Relaxed structures from a DFT study of In on Hf's site near the interface of amorphous HfO2 on amorphous InGaZn4O7

They can include metastable forms and reference structures, such as a clean host or a free molecule. Learned potentials proposed many of the starting structures, and made any amorphous part.

A periodic cell (Ga22Hf79In23O314Zn88, charge +1), relaxed in HSE06:
526
Lattice="11 11 0 -11 11 0 0 0 26.5684" pbc="T T T"
O -6.699 8.653 0.104
O 7.111 11.699 0.126
O -0.075 18.098 0.545
O 3.002 6.658 0.563
O -0.1 7.076 0.606
O 2.905 17.482 0.614
In 1.609 2.572 0.803
O 4.357 11.342 0.784
In 1.708 13.445 0.775
O -1.365 9.502 0.931
Zn -0.056 10.917 0.923
O -1.377 20.505 0.863
O -4.325 8.942 0.961
Zn 5.741 12.885 1.006
Zn 0.078 21.857 1.045
Zn -3.687 7.105 1.146
O 6.359 9.033 1.053
Zn -3.769 18.168 1.12
O 1.733 9.945 1.217
O 1.466 4.568 1.334
O -4.839 5.508 1.399
Zn -8.221 8.377 1.428
Zn -5.116 12.816 1.376
O 1.355 15.398 1.381
O -4.884 16.58 1.355
Zn 2.56 8.295 1.504
O -9.204 9.996 1.456
O -5.829 10.998 1.52
In 7.877 10.405 1.636
In -3.118 10.496 1.603
Zn 4.348 6.031 1.942
Zn 4.395 17.077 1.915
O 0.041 1.683 1.988
O -0.094 12.627 1.973
Zn -7.689 11.055 2.109
Zn -0.893 7.935 2.2
Zn -0.87 18.929 2.169
Zn 3.039 10.969 2.268
O -3.16 12.435 2.29
O -8.262 12.895 2.42
O 2.64 12.846 2.543
Zn -5.553 9.166 2.584
O -5.531 14.208 2.616
O -2.12 4.015 2.682
Zn -4.104 4.238 2.693
Ga -1.672 13.376 2.708
O 5.637 13.783 2.669
O -2.082 15.143 2.666
Zn -4.057 15.382 2.684
O -2.591 7.197 2.816
O 3.979 7.801 2.802
O -2.644 18.294 2.769
Ga -1.477 2.353 2.858
O -6.859 7.787 2.857
Zn 5.412 8.947 2.882
O 8.552 11.812 2.933
Zn 1.456 5.132 3.143
Zn 1.476 16.139 3.13
O 3.527 16.339 3.545
O 3.462 5.409 3.592
O -3.961 9.936 3.597
O 6.854 9.902 3.639
O 0.122 17.51 3.617
Zn 1.134 1.764 3.725
O 0.116 6.465 3.668
Zn 0.951 12.926 3.707
In -7.212 14.226 3.727
In 3.82 14.196 3.678
O -0.756 9.148 3.936
O -6.942 10.487 3.946
O 3.988 10.494 3.905
O -0.801 20.165 3.896
In -1.976 5.644 4.125
In -1.955 16.726 4.103
O 1.769 3.546 4.376
Zn -2.819 8.633 4.44
Zn 9.7 11.049 4.423
Zn -5.204 11.239 4.415
Zn 5.729 11.339 4.432
O 1.749 14.568 4.39
Zn 8.195 8.69 4.472
O -1.021 12.88 4.469
O -0.783 1.972 4.606
O -3.936 4.833 4.589
O 2.139 8.357 4.595
O -3.891 15.876 4.613
Ga 3.589 17.988 4.608
O 2.184 19.346 4.586
Ga 3.498 6.96 4.692
Zn -0.885 10.941 4.704
Ga 0.39 18.987 4.73
Ga 0.359 7.916 4.792
Ga -8.196 10.008 5.147
O -9.531 11.328 5.076
O 1.316 11.314 5.071
O -5.979 13.07 5.056
O 4.96 13.105 5.106
Ga 2.733 10.019 5.17
O 5.064 7.454 5.542
Zn -4.614 14.359 5.48
Zn 6.394 14.346 5.553
O -2.727 7.149 5.676
O -5.944 7.382 5.656
O -2.741 18.179 5.665
O -0.945 15.971 5.832
Zn 1.066 4.648 5.866
O -0.941 4.952 5.864
Zn 1.057 15.699 5.855
O 8.809 10.41 6.035
Zn -4.504 17.156 6.035
Zn -4.49 6.133 6.05
O -2.09 10.42 6.119
Zn -1.425 14.07 6.07
Zn -1.368 3.048 6.163
O 2.43 6.091 6.224
O 2.431 17.087 6.172
O -4.989 10.836 6.399
O 5.965 10.886 6.39
O 0.083 18.936 6.54
Ga 1.201 1.32 6.608
O 0.084 7.904 6.599
Ga 1.188 12.348 6.633
Zn 5.35 8.984 6.73
O -3.216 13.419 6.724
O 7.795 13.412 6.733
Zn -5.666 8.936 6.817
Zn -6.322 12.292 6.788
Zn 4.655 12.342 6.843
O 0.558 3.002 6.946
O -7.678 9.487 6.884
O 3.317 9.524 6.866
Ga 7.658 11.512 6.944
O 0.48 14.002 6.89
O 5.386 15.521 6.909
O -5.621 15.557 6.873
Ga -3.317 11.502 6.95
Zn -0.832 20.597 7.236
In -1.539 6.546 7.336
In -1.53 17.569 7.303
Zn -0.816 9.567 7.379
O -8.134 12.121 7.433
O 2.836 12.133 7.425
Zn 3.713 5.275 7.523
Zn 3.725 16.328 7.466
Zn 2.038 18.705 7.495
Zn 1.955 7.644 7.595
O 0.075 0.313 7.667
O 0.119 11.304 7.705
O -3.343 5.516 8.022
O -3.336 16.515 8.002
O 6.317 8.333 8.325
O -4.707 8.327 8.418
In -4.392 14.666 8.407
Ga -8.302 10.462 8.485
Ga 2.669 10.473 8.479
O -5.734 13.041 8.504
In 6.576 14.699 8.479
O 5.235 13.063 8.552
Zn 0.668 3.884 8.731
O -0.281 5.58 8.726
O 7.673 11.263 8.746
Zn 0.646 14.9 8.688
O -0.31 16.589 8.718
O -1.644 19.429 8.664
O 3.469 6.901 8.839
O -1.613 8.398 8.757
O 1.456 9.115 8.833
O -3.299 11.261 8.757
O 3.498 17.888 8.756
O 1.476 20.104 8.822
O 2.638 4.161 8.906
O 2.61 15.167 8.911
Zn -7.677 13.347 9.203
Zn 3.303 13.378 9.252
Ga 0.255 0.918 9.41
Ga 0.263 11.934 9.438
Zn 4.632 8.354 9.456
In -4.236 6.508 9.614
O -6.791 10.25 9.633
O 4.196 10.256 9.599
Zn -5.241 11.54 9.623
Zn 5.739 11.556 9.639
In -4.234 17.454 9.605
Zn -6.421 8.311 9.666
O -0.302 2.586 9.806
In -3.29 9.359 9.832
In 7.675 9.352 9.781
O -8.953 11.782 9.826
O 2.06 11.785 9.849
O -0.285 13.608 9.806
O -5.637 15.912 10.02
O 5.375 15.945 10.071
In -0.129 19.932 10.164
In -0.066 8.959 10.301
O -0.869 10.908 10.397
O 10.117 10.878 10.358
Zn 8.268 12.344 10.449
Zn -2.715 12.361 10.443
O -3.609 14.132 10.398
O 7.363 14.118 10.429
In 3.315 16.565 10.421
In 3.321 5.519 10.459
Ga -0.693 5.931 10.458
Ga -0.704 16.92 10.456
O 6.075 7.99 10.829
O -2.536 6.123 10.867
O -4.765 8.055 10.928
O -2.548 17.109 10.876
O 0.557 7.138 11.035
O -6.917 13.103 11.035
O 0.488 18.181 11.039
O -4.063 11.019 11.11
O 6.903 10.987 11.095
O 4.065 13.118 11.076
Zn -5.415 14.354 11.343
Zn 5.566 14.375 11.393
O -2.073 19.873 11.446
O -2.001 8.89 11.502
In -7.649 11.017 11.546
Zn -2.549 4.277 11.618
O -7.259 7.338 11.574
In 3.341 10.99 11.552
Zn -2.537 15.259 11.628
O -0.55 4.556 11.699
O -0.516 15.566 11.707
Zn -0.22 2.618 11.762
Zn -0.223 13.624 11.769
O 1.605 9.817 11.933
O 3.725 6.935 12.047
O -9.393 9.922 11.985
O 2.326 4.612 12.082
O 2.433 15.721 12.147
Zn 2.012 19.053 12.088
Zn 2.055 7.962 12.157
Zn 9.487 10.595 12.235
Zn -1.545 10.636 12.273
O -1.896 12.613 12.324
O 9.103 12.576 12.296
Zn -8.234 13.683 12.416
Zn 2.742 13.71 12.407
Zn -2.715 7.407 12.512
Zn -2.662 18.391 12.525
Ga -5.823 8.024 12.582
Ga 5.189 7.954 12.556
O 4.739 9.737 12.569
O -6.234 9.826 12.634
O 1.031 1.869 12.991
Zn -4.56 10.819 12.97
Zn 6.396 10.779 12.955
O 1.04 12.84 12.969
Zn 0.579 5.429 13.069
Zn 0.603 16.47 13.075
O -5.837 15.016 13.158
O 5.151 14.998 13.22
O -4.468 7.032 13.407
O 6.576 7.049 13.4
O -2.813 4.082 13.537
O 3.754 11.914 13.478
O -7.276 12 13.469
O -2.796 15.106 13.55
Zn 3.5 5.104 13.629
Zn -9.938 10.883 13.716
Zn 1.063 10.85 13.697
O 1.479 18.148 13.709
O 1.389 7.111 13.758
O -4.424 12.635 13.826
O 6.548 12.606 13.808
Zn 3.486 15.968 13.822
O -1.405 17.656 13.848
Zn -4.491 5.101 13.943
O -1.474 6.661 13.863
O -0.784 9.97 13.922
Ga -2.696 13.28 13.906
Ga 8.278 13.251 13.853
Zn -4.494 16.106 13.937
O -0.783 20.958 13.899
Zn -0.267 8.096 14.34
O -3.793 9.594 14.31
O 7.188 9.605 14.321
Zn -0.214 19.109 14.316
O 2.968 3.232 14.43
O 2.932 14.134 14.415
O -0.064 4.261 14.63
O -6.48 8.152 14.634
Zn 4.098 10.241 14.609
Zn -6.919 10.298 14.592
O -0.049 15.265 14.615
O 4.542 8.201 14.716
Hf 4.813 13.201 14.711
Hf -6.173 13.259 14.685
O -8.785 9.746 14.923
O 2.202 9.71 14.872
Hf 1.148 2.695 14.988
Hf 1.099 13.65 15.008
O -1.647 12.545 15.228
O 9.292 12.508 15.191
Hf -1.742 5.24 15.301
Hf -1.724 16.238 15.296
O 3.12 5.764 15.439
Hf 2.586 7.711 15.387
Hf -2.219 10.302 15.438
Hf 8.781 10.293 15.426
Hf 2.606 18.709 15.393
Hf -4.461 7.85 15.518
Hf 6.538 7.855 15.527
O 3.053 16.737 15.534
O -3.752 5.886 15.592
O 0.979 11.81 15.605
O -10.028 11.865 15.626
O -3.733 16.893 15.585
O -6.215 11.708 16.024
O 4.795 11.667 16.045
O -5.88 14.787 16.049
O 0.654 7.934 16.149
O -2.52 8.334 16.145
O 5.035 14.748 16.084
O 0.667 18.895 16.116
O -2.499 19.321 16.122
O -2.841 3.75 16.213
O -2.815 14.745 16.218
O 7.586 11.411 16.636
O -3.439 11.462 16.58
O -0.732 9.962 16.713
O -0.704 20.952 16.683
O 1.83 3.311 16.822
O 1.823 14.253 16.813
Hf -9.66 10.25 16.873
Hf 1.328 10.219 16.863
O -5.599 6.585 17.014
O 5.403 6.571 17.01
O -5.132 9.121 16.99
O 5.9 9.088 17.044
Hf 3.373 4.644 17.12
O -1.217 5.998 17.063
O 2.93 8.75 17.145
O -1.213 16.977 17.075
O -8.055 8.736 17.163
Hf 8.742 13.08 17.207
Hf 3.355 15.593 17.216
Hf -2.259 13.079 17.266
Hf -4.403 15.723 17.345
Hf -4.418 4.707 17.364
Hf -0.855 7.967 17.515
Hf -0.829 18.955 17.489
Hf 5.851 11.046 17.699
Hf -5.149 11.091 17.67
O -0.77 3.485 18.049
O 1.956 11.63 18.097
O -9.067 11.671 18.108
O -0.733 14.465 18.057
Hf -6.489 7.939 18.178
Hf 4.474 7.924 18.169
O -0.879 1.006 18.323
O 2.951 6.231 18.324
O -0.844 12.006 18.345
O 7.239 13.813 18.325
O -3.72 13.933 18.369
O 3.002 17.23 18.407
Hf 0.898 2.285 18.502
Hf 0.924 13.23 18.529
O -6.12 15.297 18.48
O 4.898 15.267 18.546
O 0.495 20.233 18.642
O -3.325 5.789 18.703
O 0.485 9.246 18.663
O -3.296 16.863 18.754
O -2.193 19.636 18.926
O -2.199 8.678 18.963
O -6.267 9.909 18.978
O 4.684 9.88 18.984
O -3.507 11.36 19.046
O 7.42 11.218 19.111
O 2.297 3.806 19.209
Hf -1.454 5.098 19.15
O 0.146 6.646 19.187
O -5.913 12.527 19.198
O 2.339 14.787 19.165
Hf -1.38 16.079 19.156
O 0.189 17.641 19.182
O 5.089 12.487 19.264
Hf -1.686 10.633 19.643
Hf 9.302 10.602 19.591
O 5.566 7.341 19.82
O -5.372 7.458 19.867
Hf 1.777 5.674 20.053
Hf 4.168 14.227 20.136
Hf -6.82 14.266 20.063
Hf 1.811 16.658 20.078
Hf -3.351 18.529 20.154
Hf -3.342 7.726 20.323
Hf 7.177 12.996 20.322
O -2.388 3.616 20.406
Hf -3.774 13.054 20.37
O -2.304 14.636 20.438
O 0.601 1.998 20.498
Hf 1.111 8.894 20.466
O 0.71 12.913 20.531
Hf 1.118 19.878 20.456
Hf -6.625 11.036 20.563
Hf 4.389 10.982 20.606
O -0.111 4.637 20.747
O 2.666 7.538 20.656
O -8.579 10.37 20.681
O -0.003 15.591 20.697
O 2.677 18.537 20.745
O 2.433 10.357 20.775
O -2.088 6.378 20.932
O 8.937 12.128 20.883
O -2.011 12.169 20.915
O -2.001 17.345 20.914
O -0.149 21.383 21.032
O -0.156 10.364 21.098
O 5.889 14.442 21.135
O -5.105 14.522 21.07
O 3.498 4.956 21.233
O -7.667 12.73 21.162
O 8.398 9.493 21.293
O -2.695 9.567 21.308
O 3.397 12.68 21.287
O 3.414 15.846 21.287
O -4.849 11.577 21.45
Hf -0.993 2.743 21.547
O 6.163 11.535 21.525
Hf -0.863 13.748 21.527
Hf 4.669 7.346 21.675
Hf -6.319 7.454 21.716
O 4.84 9.376 21.802
O -6.253 9.493 21.883
Hf -9.423 11.821 21.889
O 6.772 7.812 22.042
O -0.079 7.947 22.017
O -0.043 18.946 22.017
Hf 1.657 11.78 22.065
O -4.278 8.01 22.189
O 1.338 5.852 22.318
O 1.313 16.853 22.353
Hf -0.856 5.859 22.45
Hf 6.776 9.885 22.508
Hf -0.863 16.916 22.503
O -5.308 5.949 22.661
Hf -4.368 10.062 22.695
O -3.328 13.524 22.731
O 7.773 13.546 22.753
O 1.571 3.057 22.866
O 5.583 5.928 22.857
O 1.579 13.92 22.883
Hf -1.039 20.885 22.89
O -0.212 1.119 23.002
O -9.612 9.724 23.026
Hf -1.053 9.947 22.963
O -0.186 12.101 23.046
Hf -4.567 15.084 22.978
Hf 6.47 15.15 22.977
Hf 2.795 4.508 23.113
O -0.801 3.919 23.212
O 1.427 9.71 23.152
O -0.771 14.934 23.191
Hf 2.675 15.495 23.166
O 3.472 7.545 23.331
O -7.44 7.471 23.393
Hf 1.437 7.643 23.421
Hf 1.521 18.665 23.442
O -2.794 5.516 23.459
O -2.787 16.504 23.452
O -2.728 10.941 23.592
O 8.24 10.87 23.622
O -6.469 14.439 23.575
O 4.508 14.604 23.609
O -8.506 11.864 23.741
O -2.122 19.244 23.749
O -2.148 8.341 23.834
O 2.668 11.714 23.959
Hf 7.083 7.114 24.117
Hf -3.885 7.166 24.144
O 6.219 8.967 24.315
O -5.335 11.639 24.273
O -0.169 6.641 24.424
Hf 0.372 2.498 24.542
O -4.91 8.974 24.502
O 5.626 11.896 24.541
O -0.084 17.744 24.459
Hf -3.372 12.533 24.648
Hf 7.695 12.573 24.565
Hf 0.289 13.492 24.588
O 2.493 5.708 24.748
O 2.369 16.768 24.765
O -0.308 20.768 24.847
Zn -1.952 4.231 24.93
O -0.293 9.799 24.919
Hf -6.969 12.861 24.855
Hf 4.007 13.078 24.851
Zn -2.022 15.21 24.917
Hf -9.214 10.445 25.015
O 7.065 14.624 24.987
O -3.958 14.656 24.991
O -1.574 2.166 25.209
Hf 1.911 10.273 25.244
O -1.616 13.148 25.217
O -5.409 6.265 25.29
Hf 3.804 7.329 25.338
O 2.046 19.435 25.274
O 2.308 2.967 25.431
O 5.54 6.381 25.416
O 1.691 8.139 25.364
O 2.181 14.134 25.359
Hf -7.162 7.201 25.454
Hf -1.152 19.122 25.646
O -0.074 4.194 25.722
Hf -1.122 8.113 25.669
O 3.791 9.317 25.689
O -0.223 15.222 25.721
O -7.398 11.073 25.849
O -2.814 7.047 25.949
In 5.673 10.194 25.912
O 0.79 0.948 26.023
O 0.8 11.952 26.01
O -2.889 18.166 25.96
Hf -5.497 10.195 26.091
Zn 5.874 15.58 26.242
Hf 1.079 5.734 26.287
O -3.797 11.416 26.343
Zn -5.213 15.5 26.276
O -6.025 13.699 26.403
Hf 1.04 16.614 26.365
O 3.292 11.794 26.489
O 4.719 14.059 26.45
